| crystal | space group | case | theory | remark | result |
|---|---|---|---|---|---|
| stannite-type copper cobalt germanium sulfide | - | Zn_Cu center, site fraction 1/8 | r2SCAN+rVV10 | not the ground state | total magnetic moment per cell 11 Bohr magnetons; largest atomic spin magnetic moment 2.194 Bohr magnetons |
| double perovskite La₂FeCoO₆ | R3̄ | Ge_Co center, site fraction 1/4 | DFT (r2SCAN) | - | total magnetic moment per cell 19 Bohr magnetons; largest atomic spin magnetic moment 3.843 Bohr magnetons |
| orthorhombic InGa₂Al₂N₅ | Imm2 | neutral V_Ga center, calculated in a cell of 30 atoms | DFT (PBEsol) | - | total magnetic moment per cell 3 Bohr magnetons; largest atomic spin magnetic moment 0.521 Bohr magnetons |
| hexagonal Mo₂STe₃ | P6̄m2 | neutral Mo_Te center (site 3 of 3), calculated in a cell of 36 atoms | DFT-LDA | doubtful | total magnetic moment per cell 0.366 Bohr magnetons; largest atomic spin magnetic moment 0.179 Bohr magnetons |
| rhombohedral Zn₇S₃Se₄ | R3m | P_Se center (site 2 of 4), site fraction 1/12 | r2SCAN+rVV10 | doubtful: the moment doesn't fit the electron count, so bands are partly filled on this k-mesh | total magnetic moment per cell 0.556 Bohr magnetons; largest atomic spin magnetic moment 0.112 Bohr magnetons |
| tetragonal Mg₂Cd₂ZnTe₅ | I4̄m2 | neutral V_Zn center, calculated in a cell of 50 atoms | hybrid DFT (HSE06) | doubtful | total magnetic moment per cell 2 Bohr magnetons |
| monoclinic Y₂ScInN₄ | C2/m | neutral V_Y center (site 2 of 2), calculated in a cell of 32 atoms | DFT (r2SCAN) | - | total magnetic moment per cell 3 Bohr magnetons; largest atomic spin magnetic moment 0.493 Bohr magnetons |
| orthorhombic Mg₅ZnN₄ | Pmmn | C_N center (6-fold site), site fraction 1/16 | DFT-LDA | - | total magnetic moment per cell 1 Bohr magnetons; largest atomic spin magnetic moment 0.616 Bohr magnetons |
| kotoite-type Mn₃B₂O₆ | - | N_O center (site 2 of 2), site fraction 1/24 | DFT (r2SCAN) | not the ground state | total magnetic moment per cell 59 Bohr magnetons; largest atomic spin magnetic moment 4.408 Bohr magnetons |
| Cs2Au2SnS4 | Fddd | neutral Au vacancy, 36-atom cell | hybrid DFT (HSE06) | - | total magnetic moment per cell 1 Bohr magnetons; largest atomic spin magnetic moment 0.318 Bohr magnetons |
| monoclinic arsenic selenide | C2/m | Ru_As center (6-fold site), site fraction 1/12 | TM | doubtful: the moment doesn't fit the electron count, so bands are partly filled on this k-mesh | total magnetic moment per cell 0.733 Bohr magnetons; largest atomic spin magnetic moment 0.358 Bohr magnetons |
| orthorhombic sodium hydrogen difluoride | Pnnm | Cd_Na center, site fraction 1/8 | DFT (PBEsol) | - | total magnetic moment per cell 1 Bohr magnetons; largest atomic spin magnetic moment 0.243 Bohr magnetons |
| 2H-YCuO2 | P63/mmc | Hg substituting for Cu, 1 in 8 | mBEEF | - | total magnetic moment per cell 1 Bohr magnetons; largest atomic spin magnetic moment 0.285 Bohr magnetons |
| tetragonal Al₅AsSb₄ | I4̄ | neutral V_Al center (next to 4 Sb), calculated in a cell of 40 atoms | DFT-LDA | doubtful: the moment doesn't fit the electron count, so bands are partly filled on this k-mesh | total magnetic moment per cell 0.634 Bohr magnetons; largest atomic spin magnetic moment 0.041 Bohr magnetons |
| orthorhombic scandium oxyfluoride | Fddd | Ti_Sc center, site fraction 1/8 | r2SCAN+D3(BJ) | - | total magnetic moment per cell 1 Bohr magnetons; largest atomic spin magnetic moment 0.756 Bohr magnetons |
| monoclinic tellurium tetrabromide | C2/c | neutral V_Br center (1-fold site), calculated in a cell of 30 atoms | rVV10 | doubtful: it relaxed to a cell whose proportions differ from the given one's by over 8% | total magnetic moment per cell 1 Bohr magnetons; largest atomic spin magnetic moment 0.331 Bohr magnetons |